- Al4AsSb3 in No. 215, vanadium-for-aluminum substitution, atomically ordered alloy: HSE06 V–As nearest-neighbour bond length for charge -1 2.54 angstrom, V displacement from the ideal lattice site, charge state -1 0.27 angstrom